{"formula": "In4GaAlN6", "sg": "P3m1", "xc": "PET-MAD-S 1.6 (machine-learned potential)", "remark": "without LO-TO splitting", "highest Γ-point phonon frequency [cm-1]": 775}
{"formula": "AlBiO6Sc2", "sg": "#8", "xc": "MACE-MPA-0 (machine-learned potential)", "remark": "without LO-TO splitting", "highest Γ-point phonon frequency [cm-1]": 690}
{"formula": "Bi2Sr2Te5", "sg": "#164", "xc": "rVV10", "remark": "without LO-TO splitting", "highest Γ-point phonon frequency [cm-1]": 131}
{"formula": "ordered Ga0.5Sc0.5N", "sg": "#160", "case": "on the lattice of GaAlN2", "xc": "PBEsol", "remark": "without LO-TO splitting", "highest Γ-point phonon frequency [cm-1]": 777}
{"formula": "GeNi2Pd2Si3", "sg": "#6", "xc": "PET-OMat-S (machine-learned potential)", "remark": "without LO-TO splitting", "highest Γ-point phonon frequency [cm-1]": 404}
{"formula": "Mg4As2Se", "sg": "P-6m2", "xc": "PBEsol", "remark": "without LO-TO splitting", "highest Γ-point phonon frequency [cm-1]": 427}
{"formula": "LaSb2Y", "sg": "#123", "xc": "PET-MAD-S 1.6 (machine-learned potential)", "remark": "without LO-TO splitting", "highest Γ-point phonon frequency [cm-1]": 148}
{"formula": "CsCl-type HfPt", "xc": "PBEsol", "remark": "without LO-TO splitting", "highest Γ-point phonon frequency [cm-1]": 107}